Relaxed structures from a DFT study of Nb at the Σ5 (001) twist grain boundary in fcc Rh

They can include metastable forms and reference structures, such as a clean host or a free molecule. Learned potentials proposed many of the starting structures, and made any amorphous part.

A periodic cell (NbRh149), relaxed in r2SCAN with the first 20 atoms held:
150
Lattice="6.0093 6.0093 0 -6.0093 6.0093 0 -1.7949 2.9904 29.013" pbc="T T T"
Rh 1.199 3.612 0.053
Rh 1.199 9.621 0.053
Rh -1.803 6.61 1.849
Rh 4.206 6.611 1.849
Rh 0.623 1.818 2.097
Rh -0.586 4.186 2.097
Rh -4.228 5.393 2.096
Rh 1.781 5.392 2.096
Rh 0.623 7.827 2.097
Rh -3.02 9.035 2.098
Rh 2.989 9.035 2.098
Rh -0.586 10.195 2.097
Rh -1.814 4.178 28.816
Rh -4.18 5.386 28.814
Rh -3.021 7.82 28.818
Rh 2.988 7.82 28.818
Rh -5.389 9.029 28.817
Rh 0.62 9.029 28.817
Rh -1.814 10.187 28.816
Rh -4.18 11.394 28.814
Rh -1.203 2.39 3.912
Rh -2.396 4.821 3.914
Rh 3.613 4.821 3.914
Rh -0.009 6.011 3.915
Rh -3.591 7.205 3.914
Rh 2.418 7.205 3.914
Rh -1.202 8.4 3.912
Rh -0.008 12.021 3.915
Rh 1.206 3.605 3.952
Rh 1.206 9.615 3.952
Rh 0.607 1.793 5.824
Rh -0.601 4.206 5.824
Rh -4.197 5.414 5.829
Rh 1.813 5.414 5.829
Rh -1.795 6.607 5.825
Rh 4.214 6.608 5.825
Rh 0.607 7.803 5.824
Rh -2.99 9.01 5.823
Rh 3.019 9.01 5.824
Rh -0.601 10.217 5.824
Rh -1.185 2.401 7.72
Rh 1.207 3.603 7.725
Rh -2.4 4.8 7.722
Rh 0.011 6.006 7.723
Rh -3.589 7.214 7.724
Rh 2.42 7.215 7.724
Rh -1.185 8.411 7.721
Rh 1.206 9.613 7.727
Rh -2.399 10.809 7.723
Rh 0.01 12.016 7.723
Rh -0.586 4.212 9.623
Rh -4.194 5.406 9.622
Rh 1.817 5.406 9.623
Rh -1.792 6.6 9.616
Rh 4.218 6.601 9.619
Rh -5.387 7.808 9.623
Rh 0.624 7.806 9.623
Rh -2.998 9.013 9.624
Rh 3.013 9.014 9.623
Rh -0.586 10.219 9.623
Rh -1.184 2.401 11.497
Rh 1.221 3.618 11.537
Rh -2.395 4.807 11.531
Rh 0.031 6.004 11.535
Rh -3.591 7.195 11.531
Rh 2.42 7.194 11.536
Rh -1.182 8.405 11.495
Rh 1.225 9.621 11.538
Rh -2.397 10.817 11.534
Rh 0.033 12.01 11.53
Rh 4.262 6.614 13.343
Rh -2.965 8.989 13.344
Rh -0.601 10.193 13.348
Rh -0.605 4.188 13.355
Rh -1.769 6.615 13.351
Rh -5.401 7.836 13.353
Rh 0.605 7.831 13.352
Rh 3.041 8.986 13.357
Rh -4.17 5.408 13.567
Rh 1.818 5.411 13.591
Rh -1.195 2.403 15.402
Rh -1.214 8.386 15.414
Rh -2.45 5.973 15.648
Rh -3.689 9.63 15.613
Rh 2.376 9.611 15.649
Rh 0.021 10.842 15.638
Rh -2.457 12.037 15.638
Rh -0.02 4.846 15.658
Rh -4.802 7.181 15.65
Rh 1.196 7.194 15.659
Nb -1.832 10.185 17.392
Rh -1.817 4.19 17.477
Rh -4.243 5.373 17.511
Rh 1.79 5.407 17.511
Rh -0.646 6.644 17.472
Rh -3.017 7.819 17.463
Rh 3.029 7.795 17.475
Rh -5.42 9.029 17.472
Rh 0.568 9.009 17.47
Rh -0.614 12.617 17.471
Rh -1.209 2.397 19.393
Rh -0.024 4.808 19.39
Rh -2.416 6.008 19.387
Rh -4.82 7.214 19.389
Rh 1.188 7.212 19.389
Rh -1.219 8.413 19.39
Rh -3.611 9.609 19.387
Rh 2.392 9.595 19.392
Rh -0.023 10.808 19.396
Rh -2.403 12.011 19.384
Rh -1.817 4.203 21.287
Rh -4.199 5.413 21.306
Rh 1.798 5.402 21.286
Rh -0.595 6.588 21.305
Rh -3.012 7.803 21.286
Rh 2.986 7.82 21.304
Rh -5.436 9.004 21.3
Rh 0.588 9.015 21.286
Rh -1.816 10.211 21.283
Rh -0.606 12.613 21.291
Rh 0 4.803 23.192
Rh -2.411 5.998 23.193
Rh -4.814 7.212 23.193
Rh 1.196 7.212 23.192
Rh -7.221 8.408 23.19
Rh -1.214 8.407 23.183
Rh -3.611 9.609 23.184
Rh 2.398 9.607 23.191
Rh -0.001 10.811 23.187
Rh -2.41 12.008 23.187
Rh -1.796 4.202 25.092
Rh -4.213 5.407 25.087
Rh -0.607 6.606 25.085
Rh -3.006 7.799 25.087
Rh 3.006 7.798 25.085
Rh -5.418 9.008 25.087
Rh 0.589 9.004 25.088
Rh -1.797 10.211 25.087
Rh -4.211 11.42 25.088
Rh -0.604 12.613 25.086
Rh -0.004 4.816 27.001
Rh -2.392 6.006 26.999
Rh -4.821 7.2 27.004
Rh 1.189 7.201 27.003
Rh -7.205 8.394 27.001
Rh -1.199 8.393 27
Rh -3.606 9.609 26.961
Rh 2.405 9.606 26.962
Rh -0.002 10.822 26.999
Rh -2.389 12.017 26.998

A periodic cell (NbRh149), relaxed in r2SCAN with the first 20 atoms held:
150
Lattice="6.0093 6.0093 0 -6.0093 6.0093 0 -1.7949 2.9904 29.013" pbc="T T T"
Rh 1.199 3.612 0.053
Rh 1.199 9.621 0.053
Rh -1.803 6.61 1.849
Rh 4.206 6.611 1.849
Rh 0.623 1.818 2.097
Rh -0.586 4.186 2.097
Rh -4.228 5.393 2.096
Rh 1.781 5.392 2.096
Rh 0.623 7.827 2.097
Rh -3.02 9.035 2.098
Rh 2.989 9.035 2.098
Rh -0.586 10.195 2.097
Rh -1.814 4.178 28.816
Rh -4.18 5.386 28.814
Rh -3.021 7.82 28.818
Rh 2.988 7.82 28.818
Rh -5.389 9.029 28.817
Rh 0.62 9.029 28.817
Rh -1.814 10.187 28.816
Rh -4.18 11.394 28.814
Rh -1.206 2.391 3.91
Rh -2.4 4.822 3.913
Rh 3.609 4.822 3.913
Rh -0.012 6.012 3.913
Rh -3.594 7.206 3.913
Rh 2.414 7.207 3.913
Rh -1.206 8.401 3.912
Rh -0.013 12.021 3.913
Rh 1.203 3.605 3.951
Rh 1.203 9.616 3.951
Rh 0.6 1.794 5.822
Rh -0.607 4.209 5.822
Rh -4.204 5.416 5.826
Rh 1.805 5.416 5.826
Rh -1.802 6.61 5.824
Rh 4.206 6.61 5.823
Rh 0.6 7.806 5.824
Rh -2.997 9.011 5.823
Rh 3.012 9.013 5.822
Rh -0.609 10.218 5.823
Rh -1.196 2.404 7.714
Rh 1.195 3.605 7.726
Rh -2.409 4.802 7.722
Rh 0 6.009 7.722
Rh -3.6 7.217 7.722
Rh 2.411 7.219 7.724
Rh -1.195 8.413 7.719
Rh 1.196 9.616 7.725
Rh -2.411 10.812 7.721
Rh -0.002 12.019 7.723
Rh -0.6 4.215 9.621
Rh -4.207 5.41 9.621
Rh 1.803 5.41 9.621
Rh -1.806 6.602 9.616
Rh 4.204 6.604 9.616
Rh -5.401 7.811 9.621
Rh 0.61 7.81 9.622
Rh -3.014 9.018 9.622
Rh 2.997 9.017 9.621
Rh -0.599 10.226 9.622
Rh -1.203 2.404 11.499
Rh 1.189 3.624 11.524
Rh -2.419 4.797 11.522
Rh 0.014 6.008 11.535
Rh -3.61 7.197 11.534
Rh 2.417 7.194 11.521
Rh -1.203 8.413 11.487
Rh 1.206 9.63 11.537
Rh -2.416 10.822 11.535
Rh 0.017 12.034 11.522
Rh -1.782 6.639 13.343
Rh 0.574 7.835 13.342
Rh -2.977 8.994 13.341
Rh -0.623 10.19 13.344
Rh -0.621 4.193 13.357
Rh 4.225 6.627 13.357
Rh -5.423 7.835 13.357
Rh 3.021 8.995 13.355
Rh -4.206 5.408 13.61
Rh 1.803 5.408 13.61
Rh -1.198 2.396 15.414
Nb -1.197 8.406 15.447
Rh -4.755 7.218 15.648
Rh -0.013 4.847 15.653
Rh -2.419 5.983 15.656
Rh 1.225 7.184 15.654
Rh -3.622 9.627 15.656
Rh 2.36 9.592 15.65
Rh 0.025 10.827 15.659
Rh -2.381 11.963 15.651
Rh -1.803 4.185 17.477
Rh -4.202 5.4 17.515
Rh 1.807 5.4 17.514
Rh -0.601 6.624 17.48
Rh -2.98 7.809 17.481
Rh 3.022 7.799 17.476
Rh -5.416 9.01 17.477
Rh 0.586 9 17.483
Rh -1.793 10.186 17.48
Rh -0.592 12.625 17.476
Rh -1.196 2.395 19.396
Rh 0.006 4.779 19.406
Rh -2.39 6.002 19.393
Rh -4.824 7.201 19.408
Rh 1.204 7.211 19.394
Rh -1.196 8.405 19.399
Rh -3.599 9.597 19.392
Rh 2.429 9.608 19.406
Rh -0.006 10.809 19.393
Rh -2.401 12.032 19.405
Rh -1.801 4.199 21.296
Rh -4.202 5.401 21.295
Rh 1.808 5.402 21.293
Rh -0.589 6.603 21.293
Rh -3 7.797 21.288
Rh 3.009 7.801 21.295
Rh -5.404 9.008 21.295
Rh 0.604 9.013 21.288
Rh -1.805 10.208 21.288
Rh -0.593 12.612 21.3
Rh 0.008 4.8 23.192
Rh -2.399 5.996 23.193
Rh -4.803 7.211 23.192
Rh 1.205 7.209 23.192
Rh -7.213 8.405 23.194
Rh -1.203 8.405 23.186
Rh -3.601 9.607 23.189
Rh 2.407 9.605 23.189
Rh 0.01 10.809 23.193
Rh -2.397 12.005 23.192
Rh -1.791 4.2 25.091
Rh -4.204 5.409 25.091
Rh -0.598 6.603 25.086
Rh -2.999 7.798 25.086
Rh 3.011 7.796 25.088
Rh -5.412 9.005 25.09
Rh 0.597 9.003 25.088
Rh -1.789 10.21 25.088
Rh -4.205 11.418 25.091
Rh -0.597 12.612 25.088
Rh 0 4.814 27.002
Rh -2.387 6.007 27
Rh -4.816 7.2 27.001
Rh 1.193 7.199 27.001
Rh -7.203 8.392 27.003
Rh -1.194 8.392 27
Rh -3.601 9.607 26.963
Rh 2.408 9.606 26.963
Rh 0.001 10.823 27.001
Rh -2.386 12.015 27

A periodic cell (NbRh149), relaxed in r2SCAN with the first 20 atoms held:
150
Lattice="6.0093 6.0093 0 -6.0093 6.0093 0 -1.7949 2.9904 29.013" pbc="T T T"
Rh 1.199 3.612 0.053
Rh 1.199 9.621 0.053
Rh -1.803 6.61 1.849
Rh 4.206 6.611 1.849
Rh 0.623 1.818 2.097
Rh -0.586 4.186 2.097
Rh -4.228 5.393 2.096
Rh 1.781 5.392 2.096
Rh 0.623 7.827 2.097
Rh -3.02 9.035 2.098
Rh 2.989 9.035 2.098
Rh -0.586 10.195 2.097
Rh -1.814 4.178 28.816
Rh -4.18 5.386 28.814
Rh -3.021 7.82 28.818
Rh 2.988 7.82 28.818
Rh -5.389 9.029 28.817
Rh 0.62 9.029 28.817
Rh -1.814 10.187 28.816
Rh -4.18 11.394 28.814
Rh -1.205 2.391 3.907
Rh -2.398 4.823 3.915
Rh 3.608 4.822 3.913
Rh -0.012 6.013 3.914
Rh -3.595 7.206 3.913
Rh 2.413 7.21 3.916
Rh -1.206 8.4 3.91
Rh -0.016 12.021 3.915
Rh 1.204 3.603 3.954
Rh 1.202 9.616 3.951
Rh 0.601 1.796 5.823
Rh -0.608 4.21 5.822
Rh -4.204 5.417 5.826
Rh 1.805 5.417 5.828
Rh -1.803 6.611 5.828
Rh 4.206 6.609 5.823
Rh 0.598 7.805 5.827
Rh -2.996 9.012 5.827
Rh 3.012 9.012 5.821
Rh -0.609 10.217 5.827
Rh -1.196 2.404 7.723
Rh 1.179 3.616 7.712
Rh -2.419 4.786 7.709
Rh -0.002 6.013 7.727
Rh -3.596 7.22 7.728
Rh 2.427 7.209 7.711
Rh -1.196 8.414 7.724
Rh 1.193 9.614 7.73
Rh -2.408 10.809 7.727
Rh 0.01 12.035 7.71
Rh -0.592 4.218 9.622
Rh -4.207 5.411 9.623
Rh 1.802 5.411 9.623
Rh -1.8 6.612 9.629
Rh 4.196 6.602 9.616
Rh -5.398 7.804 9.622
Rh 0.6 7.818 9.634
Rh -3.004 9.012 9.634
Rh 2.994 9.025 9.622
Rh -0.606 10.217 9.634
Rh -1.204 2.405 11.488
Rh 1.22 3.585 11.534
Rh -2.379 4.828 11.531
Rh 2.385 7.234 11.532
Rh -0.023 12.003 11.531
Rh 0.028 6.019 11.553
Rh -3.598 7.183 11.553
Nb -1.202 8.415 11.567
Rh 1.195 9.645 11.555
Rh -2.43 10.813 11.552
Rh -0.595 4.173 13.354
Rh -1.775 6.577 13.381
Rh 4.199 6.648 13.355
Rh -5.445 7.81 13.354
Rh 0.635 7.844 13.382
Rh -3.038 8.986 13.379
Rh 3.042 9.021 13.352
Rh -0.63 10.254 13.382
Rh -4.205 5.409 13.611
Rh 1.803 5.409 13.611
Rh -1.198 2.395 15.421
Rh -1.198 8.404 15.403
Rh 0.016 4.825 15.657
Rh -2.422 5.989 15.691
Rh -4.775 7.19 15.65
Rh 1.218 7.177 15.687
Rh -3.613 9.631 15.69
Rh 2.38 9.617 15.653
Rh 0.029 10.817 15.693
Rh -2.408 11.982 15.654
Rh -1.799 4.179 17.477
Rh -4.201 5.399 17.522
Rh 1.808 5.399 17.523
Rh -0.604 6.614 17.488
Rh -2.988 7.812 17.489
Rh 3.027 7.804 17.477
Rh -5.42 9.004 17.478
Rh 0.595 8.995 17.49
Rh -1.791 10.194 17.488
Rh -0.596 12.628 17.477
Rh -1.196 2.394 19.396
Rh -0.006 4.796 19.395
Rh -2.392 6.001 19.396
Rh -4.805 7.21 19.397
Rh 1.207 7.208 19.398
Rh -1.196 8.404 19.401
Rh -3.601 9.6 19.396
Rh 2.412 9.597 19.395
Rh -0.003 10.808 19.395
Rh -2.39 12.013 19.395
Rh -1.804 4.198 21.292
Rh -4.202 5.401 21.295
Rh 1.808 5.4 21.295
Rh -0.589 6.601 21.297
Rh -3 7.797 21.292
Rh 3.01 7.797 21.292
Rh -5.405 9.011 21.292
Rh 0.605 9.012 21.292
Rh -1.804 10.208 21.293
Rh -0.59 12.612 21.296
Rh 0.011 4.799 23.193
Rh -2.398 5.995 23.193
Rh -4.804 7.209 23.193
Rh 1.206 7.21 23.193
Rh -7.213 8.404 23.189
Rh -1.204 8.405 23.188
Rh -3.601 9.605 23.19
Rh 2.408 9.606 23.19
Rh 0.01 10.808 23.193
Rh -2.399 12.005 23.193
Rh -1.789 4.2 25.089
Rh -4.204 5.408 25.089
Rh -0.598 6.602 25.087
Rh -2.998 7.797 25.087
Rh 3.011 7.797 25.087
Rh -5.412 9.003 25.089
Rh 0.597 9.004 25.09
Rh -1.79 10.209 25.089
Rh -4.205 11.418 25.089
Rh -0.598 12.612 25.087
Rh 0.001 4.814 27.001
Rh -2.387 6.006 27
Rh -4.817 7.199 27
Rh 1.192 7.199 27
Rh -7.204 8.392 27.002
Rh -1.194 8.392 27.002
Rh -3.601 9.607 26.962
Rh 2.408 9.607 26.963
Rh 0.001 10.823 27.001
Rh -2.387 12.015 26.999

A periodic cell (NbRh149), relaxed in r2SCAN with the first 20 atoms held:
150
Lattice="6.0093 6.0093 0 -6.0093 6.0093 0 -1.7949 2.9904 29.013" pbc="T T T"
Rh 1.199 3.612 0.053
Rh 1.199 9.621 0.053
Rh -1.803 6.61 1.849
Rh 4.206 6.611 1.849
Rh 0.623 1.818 2.097
Rh -0.586 4.186 2.097
Rh -4.228 5.393 2.096
Rh 1.781 5.392 2.096
Rh 0.623 7.827 2.097
Rh -3.02 9.035 2.098
Rh 2.989 9.035 2.098
Rh -0.586 10.195 2.097
Rh -1.814 4.178 28.816
Rh -4.18 5.386 28.814
Rh -3.021 7.82 28.818
Rh 2.988 7.82 28.818
Rh -5.389 9.029 28.817
Rh 0.62 9.029 28.817
Rh -1.814 10.187 28.816
Rh -4.18 11.394 28.814
Rh -1.208 2.393 3.911
Rh -2.402 4.824 3.913
Rh 3.608 4.824 3.915
Rh -0.014 6.014 3.914
Rh -3.596 7.209 3.913
Rh 2.413 7.208 3.914
Rh -1.207 8.403 3.911
Rh -0.014 12.024 3.914
Rh 1.202 3.609 3.951
Rh 1.202 9.618 3.951
Rh 0.596 1.8 5.824
Rh -0.612 4.212 5.822
Rh -4.208 5.421 5.828
Rh 1.802 5.421 5.83
Rh -1.805 6.614 5.823
Rh 4.204 6.614 5.825
Rh 0.597 7.81 5.823
Rh -3 9.017 5.824
Rh 3.009 9.017 5.823
Rh -0.612 10.223 5.823
Rh -1.201 2.411 7.721
Rh 1.192 3.613 7.725
Rh -2.417 4.81 7.721
Rh -0.006 6.014 7.724
Rh -3.603 7.224 7.721
Rh 2.405 7.225 7.725
Rh -1.2 8.42 7.718
Rh 1.191 9.622 7.726
Rh -2.415 10.819 7.723
Rh -0.004 12.026 7.725
Rh -0.606 4.228 9.62
Rh -4.21 5.419 9.623
Rh 1.794 5.42 9.622
Rh -1.814 6.614 9.617
Rh 4.2 6.614 9.622
Rh -5.405 7.819 9.623
Rh 0.596 7.821 9.62
Rh -3.02 9.023 9.621
Rh 2.992 9.028 9.623
Rh -0.605 10.233 9.624
Rh -1.2 2.44 11.485
Rh 1.194 3.63 11.539
Rh -2.424 4.825 11.544
Rh -0.006 6.022 11.53
Rh -3.614 7.209 11.539
Rh 2.381 7.211 11.522
Rh -1.211 8.425 11.496
Rh 1.199 9.634 11.538
Rh -2.424 10.83 11.523
Rh 0.024 12.025 11.526
Rh 4.207 6.63 13.318
Rh -2.992 9.011 13.344
Rh 3.011 8.995 13.346
Rh -0.633 4.199 13.368
Rh -1.79 6.644 13.365
Rh -5.426 7.847 13.362
Rh 0.571 7.848 13.357
Rh -0.64 10.222 13.356
Rh -4.214 5.409 13.598
Rh 1.792 5.42 13.589
Rh -1.188 2.369 15.414
Rh -1.238 8.437 15.411
Rh -4.796 7.14 15.646
Rh 1.232 7.176 15.646
Rh -3.644 9.606 15.649
Nb -2.395 11.97 15.585
Rh 0.04 4.84 15.656
Rh -2.405 5.966 15.659
Rh 2.427 9.589 15.658
Rh 0.053 10.799 15.665
Rh -1.782 4.169 17.477
Rh -4.19 5.376 17.523
Rh 1.821 5.394 17.518
Rh -0.592 6.612 17.48
Rh -2.988 7.797 17.472
Rh 3.045 7.783 17.464
Rh -5.413 8.989 17.483
Rh 0.609 8.987 17.483
Rh -1.794 10.182 17.47
Rh -0.595 12.605 17.477
Rh -1.192 2.38 19.392
Rh -0.015 4.779 19.405
Rh -2.381 5.994 19.393
Rh -4.775 7.206 19.408
Rh 1.218 7.198 19.391
Rh -1.178 8.372 19.41
Rh -3.589 9.59 19.386
Rh 2.408 9.611 19.417
Rh -0.002 10.798 19.39
Rh -2.382 12.003 19.389
Rh -1.794 4.19 21.293
Rh -4.196 5.393 21.295
Rh 1.816 5.391 21.289
Rh -0.582 6.595 21.297
Rh -2.994 7.792 21.293
Rh 3.016 7.79 21.287
Rh -5.398 9.003 21.291
Rh 0.61 9.003 21.292
Rh -1.796 10.199 21.287
Rh -0.586 12.604 21.291
Rh 0.016 4.796 23.191
Rh -2.393 5.99 23.197
Rh -4.799 7.199 23.189
Rh 1.21 7.203 23.193
Rh -7.207 8.399 23.188
Rh -1.202 8.4 23.187
Rh -3.598 9.6 23.19
Rh 2.415 9.599 23.189
Rh 0.014 10.802 23.193
Rh -2.395 11.999 23.191
Rh -1.785 4.196 25.089
Rh -4.201 5.403 25.089
Rh -0.595 6.6 25.087
Rh -2.998 7.793 25.088
Rh 3.016 7.793 25.086
Rh -5.409 8.999 25.092
Rh 0.6 8.999 25.092
Rh -1.788 10.205 25.088
Rh -4.202 11.415 25.087
Rh -0.594 12.607 25.084
Rh 0.002 4.812 27.002
Rh -2.385 6.004 27.001
Rh -4.815 7.196 27.001
Rh 1.195 7.198 27
Rh -7.201 8.389 27.002
Rh -1.193 8.39 27.001
Rh -3.6 9.606 26.963
Rh 2.412 9.605 26.962
Rh 0.003 10.82 27.001
Rh -2.386 12.013 26.998

A periodic cell (NbRh149), relaxed in r2SCAN with the first 20 atoms held:
150
Lattice="6.0093 6.0093 0 -6.0093 6.0093 0 -1.7949 2.9904 29.013" pbc="T T T"
Rh 1.199 3.612 0.053
Rh 1.199 9.621 0.053
Rh -1.803 6.61 1.849
Rh 4.206 6.611 1.849
Rh 0.623 1.818 2.097
Rh -0.586 4.186 2.097
Rh -4.228 5.393 2.096
Rh 1.781 5.392 2.096
Rh 0.623 7.827 2.097
Rh -3.02 9.035 2.098
Rh 2.989 9.035 2.098
Rh -0.586 10.195 2.097
Rh -1.814 4.178 28.816
Rh -4.18 5.386 28.814
Rh -3.021 7.82 28.818
Rh 2.988 7.82 28.818
Rh -5.389 9.029 28.817
Rh 0.62 9.029 28.817
Rh -1.814 10.187 28.816
Rh -4.18 11.394 28.814
Rh -1.204 2.389 3.911
Rh -2.399 4.819 3.914
Rh 3.61 4.82 3.914
Rh -0.012 6.01 3.915
Rh -3.593 7.204 3.913
Rh 2.416 7.204 3.913
Rh -1.204 8.398 3.911
Rh -0.011 12.02 3.914
Rh 1.205 3.605 3.952
Rh 1.204 9.613 3.951
Rh 0.603 1.791 5.824
Rh -0.606 4.205 5.824
Rh -4.201 5.412 5.828
Rh 1.808 5.412 5.83
Rh -1.799 6.605 5.824
Rh 4.209 6.607 5.823
Rh 0.603 7.801 5.824
Rh -2.995 9.007 5.823
Rh 3.015 9.008 5.822
Rh -0.606 10.215 5.822
Rh -1.191 2.398 7.721
Rh 1.2 3.6 7.728
Rh -2.406 4.796 7.724
Rh 0.004 6.003 7.724
Rh -3.595 7.212 7.723
Rh 2.413 7.212 7.722
Rh -1.191 8.407 7.719
Rh 1.199 9.611 7.724
Rh -2.405 10.808 7.723
Rh 0.006 12.013 7.722
Rh -0.597 4.206 9.627
Rh -4.205 5.403 9.622
Rh 1.809 5.402 9.622
Rh -1.801 6.596 9.618
Rh 4.209 6.593 9.614
Rh -5.396 7.802 9.623
Rh 0.616 7.807 9.621
Rh -3.001 9.008 9.62
Rh 3.001 9.01 9.623
Rh -0.592 10.217 9.622
Rh -1.208 2.37 11.486
Rh 1.223 3.608 11.525
Rh -2.428 4.808 11.525
Rh 0.02 6.002 11.523
Rh -3.604 7.194 11.536
Rh 2.41 7.189 11.536
Rh -1.197 8.404 11.496
Rh 1.209 9.62 11.541
Rh -2.396 10.81 11.53
Rh 0.021 12.008 11.544
Rh -0.604 4.192 13.318
Rh -5.414 7.836 13.35
Rh 0.589 7.821 13.347
Rh -1.767 6.61 13.355
Rh 4.235 6.623 13.367
Rh -2.974 8.983 13.353
Rh 3.022 8.984 13.358
Rh -0.617 10.188 13.366
Rh -4.199 5.409 13.6
Rh 1.813 5.397 13.589
Rh -1.206 2.423 15.411
Rh -1.156 8.371 15.412
Nb 0.004 4.837 15.589
Rh 1.25 7.201 15.646
Rh -3.627 9.629 15.648
Rh 2.401 9.666 15.649
Rh -2.445 6.007 15.663
Rh -4.822 7.217 15.655
Rh 0.013 10.84 15.662
Rh -2.432 11.965 15.653
Rh -1.8 4.201 17.478
Rh -4.212 5.422 17.523
Rh 1.795 5.404 17.518
Rh -0.6 6.625 17.469
Rh -3.001 7.82 17.482
Rh 3.02 7.817 17.482
Rh -5.438 9.024 17.466
Rh 0.595 9.01 17.474
Rh -1.802 10.195 17.481
Rh -0.612 12.637 17.477
Rh -1.199 2.408 19.392
Rh -0.012 4.807 19.389
Rh -2.393 6.011 19.39
Rh -4.801 7.196 19.419
Rh 1.195 7.217 19.388
Rh -1.213 8.435 19.411
Rh -3.612 9.608 19.389
Rh 2.382 9.6 19.407
Rh -0.013 10.816 19.393
Rh -2.379 12.031 19.405
Rh -1.808 4.206 21.287
Rh -4.207 5.407 21.296
Rh 1.8 5.409 21.289
Rh -0.597 6.61 21.291
Rh -3.005 7.805 21.293
Rh 3.003 7.805 21.291
Rh -5.41 9.018 21.287
Rh 0.6 9.016 21.293
Rh -1.811 10.215 21.292
Rh -0.6 12.619 21.298
Rh 0.007 4.804 23.191
Rh -2.402 6.001 23.193
Rh -4.811 7.216 23.191
Rh 1.203 7.215 23.193
Rh -7.219 8.41 23.187
Rh -1.205 8.409 23.187
Rh -3.605 9.611 23.19
Rh 2.404 9.616 23.187
Rh 0.005 10.814 23.197
Rh -2.404 12.008 23.191
Rh -1.793 4.205 25.087
Rh -4.208 5.414 25.089
Rh -0.6 6.607 25.086
Rh -3.001 7.801 25.09
Rh 3.008 7.801 25.09
Rh -5.416 9.007 25.088
Rh 0.596 9.008 25.09
Rh -1.792 10.211 25.09
Rh -4.207 11.42 25.087
Rh -0.603 12.615 25.087
Rh 0 4.816 27
Rh -2.388 6.008 27
Rh -4.819 7.202 27
Rh 1.192 7.201 27.001
Rh -7.205 8.395 27.001
Rh -1.194 8.394 27.001
Rh -3.603 9.609 26.962
Rh 2.407 9.61 26.963
Rh 0 10.825 27.002
Rh -2.388 12.016 27
